{"formula": "ZrWSi2", "sg": "P2_1/m", "case": "in the unit cell of WTiSi2", "xc": "GGA-PBEsol", "DOS near E_F (about ±0.2 eV) [states/eV per atom]": 0.393}
{"formula": "Bi4Sc7Zr", "sg": "I-42m", "case": "in the unit cell of ZrSc7Sb4", "xc": "WC", "DOS near E_F (about ±0.4 eV) [states/eV per atom]": 0.866}
{"formula": "Al2Co6Zr3Y", "sg": "R3m", "xc": "r²SCAN", "crystallographic density D_x [g/cm³]": 7.331, "average nearest-neighbor distance [Å]": 2.549, "lattice parameter along the a axis [Å]": 5.107, "c-axis lattice parameter [Å]": 23.17, "average distance between Zr and its 16 nearest neighbours [Å]": 2.948, "average distance between Y and its 16 nearest neighbours [Å]": 2.972}
{"formula": "GaIn2Cd3As3S3", "sg": "Cm", "xc": "BEEF-vdW", "remark": "doubtful: it includes the strain energy of another functional's geometry", "formation energy per atom [eV atom⁻¹]": -0.45}
{"formula": "ordered Ba0.5Ca0.5NiRuGe2", "sg": "C222", "xc": "r²SCAN+rVV10", "formation energy per atom [eV atom⁻¹]": -0.50}
{"formula": "RhRu2LaB2", "sg": "Cmmm", "xc": "HSE06", "remark": "doubtful: it includes the strain energy of another functional's geometry", "formation energy per atom [eV atom⁻¹]": -0.68}
{"formula": "Mg3Ba3SbAs2H3", "sg": "R3", "xc": "WC", "hole effective mass (harmonic mean over directions) [m₀]": 0.432, "alloy formation enthalpy from the P3m1 parent compounds BaMgAsH and BaMgSbH [meV/atom]": 3.447}
{"formula": "ordered ZnSe0.125Te0.875", "sg": "P3m1", "case": "(10-10) biaxial strain, ε = -2%", "xc": "DD-r²SCANH", "calculated energy gap [eV]": 1.86}